Within Boltzmann equation in PET-MAD (on a structure that the potential relaxed and DFT didn't), anatase-type ZrO2 [I41/amd] (temperature: 600) is found to have a phonon mean free path at which the normalized cumulative κ$_L$ reaches 0.5 (BTE with an MLFF, T = 600 K) of 3.8 nm.

Within Boltzmann equation in PET-MAD (on a structure that the potential relaxed and DFT didn't), tetragonal YPO$_4$ [I4$_1$/a, tetragonal] (temperature: 600) is found to have a phonon mean free path at which the normalized cumulative κ$_L$ reaches 0.5 (BTE with an MLFF, T = 600 K) of 8.2 nm.

Within Boltzmann equation in PET-MAD (on a structure that the potential relaxed and DFT didn't), tetragonal AcNbO$_4$ [I4$_1$/a, tetragonal] (temperature: 600) is found to have a phonon mean free path at which the normalized cumulative κ$_L$ reaches 0.5 (BTE with an MLFF, T = 600 K) of 7.7 nm.